Crystal, Theory, Remark, Result
a single V adatom on Au(111), transition-state theory on RPBE with r2SCAN+rVV10's prefactor, "the same calculation in r2SCAN+rVV10 missed its lab check on barriers; the prefactor is assumed, and may be tenfold off", Γex per path for adatom exchange with a surface atom at 25 °C 1.9e+08 s⁻¹; Γex per path for adatom exchange with a surface atom at 100 °C 1.3e+09 s⁻¹; Γex per path for adatom exchange with a surface atom at 250 °C 1.1e+10 s⁻¹; Γex per path for adatom exchange with a surface atom at 400 °C 3.8e+10 s⁻¹
lone Ta atom adsorbed on Al(111) with both in-plane lattice constants expanded by 3%, transition-state theory on PBEsol, "not checked against measurements; the prefactor is assumed, and may be tenfold off; only a scale, as the barrier is under 3 kT", Γex per path for adatom exchange with a surface atom at 250 °C 6.7e+11 s⁻¹; Γex per path for adatom exchange with a surface atom at 400 °C 1.6e+12 s⁻¹
"adsorbed Co monomer on compressively strained Cu(110) (3%, biaxial)", transition-state theory on r2SCAN+rVV10, "not checked against measurements; the prefactor is assumed, and may be tenfold off", Γex per path for adatom exchange with a surface atom at 25 °C 4.4e+08 s⁻¹; Γex per path for adatom exchange with a surface atom at 100 °C 2.9e+09 s⁻¹; Γex per path for adatom exchange with a surface atom at 250 °C 2.4e+10 s⁻¹; Γex per path for adatom exchange with a surface atom at 400 °C 7.9e+10 s⁻¹
niobium adatom on rhodium (110), transition-state theory on r2SCAN+rVV10 with PBEsol's prefactor, "this method missed its lab check on barriers; the adatom is metastable, as it's lower once it enters or rearranges the surface; the slab's magnetism may be an artefact; the prefactor is assumed, and may be tenfold off", Γex per path for adatom exchange with a surface atom at 25 °C 4.5e+07 s⁻¹; Γex per path for adatom exchange with a surface atom at 100 °C 3.8e+08 s⁻¹; Γex per path for adatom exchange with a surface atom at 250 °C 4.2e+09 s⁻¹; Γex per path for adatom exchange with a surface atom at 400 °C 1.6e+10 s⁻¹
isolated Co adatom on 2 ML of pseudomorphic Ti on Ta(110), transition-state theory on RPBE with PBEsol's prefactor, "not checked against measurements; functionals disagree on its spin; the added element's arrangement is assumed; the prefactor is assumed, and may be tenfold off", Γex per path for adatom exchange with a surface atom at 25 °C 0.15 s⁻¹; Γex per path for adatom exchange with a surface atom at 100 °C 66 s⁻¹; Γex per path for adatom exchange with a surface atom at 250 °C 70000 s⁻¹; Γex per path for adatom exchange with a surface atom at 400 °C 3.3e+06 s⁻¹
isolated Co adatom on 2 ML of pseudomorphic Cu on Ru(0001), transition-state theory on PBEsol with r2SCAN+rVV10's prefactor, "not checked against measurements; the added element's arrangement is assumed; the prefactor is assumed, and may be tenfold off", Γex per path for adatom exchange with a surface atom at 25 °C 1.2e+09 s⁻¹; Γex per path for adatom exchange with a surface atom at 100 °C 6.3e+09 s⁻¹; Γex per path for adatom exchange with a surface atom at 250 °C 4.1e+10 s⁻¹; Γex per path for adatom exchange with a surface atom at 400 °C 1.2e+11 s⁻¹
iridium adatom on silver (110), transition-state theory on r2SCAN+rVV10, "this method missed its lab check on barriers; the adatom is metastable, as it's lower once it enters or rearranges the surface; functionals disagree on its spin; the prefactor is assumed, and may be tenfold off", Γex per path for adatom exchange with a surface atom at 25 °C 6.5e+08 s⁻¹; Γex per path for adatom exchange with a surface atom at 100 °C 3.6e+09 s⁻¹; Γex per path for adatom exchange with a surface atom at 250 °C 2.6e+10 s⁻¹; Γex per path for adatom exchange with a surface atom at 400 °C 7.6e+10 s⁻¹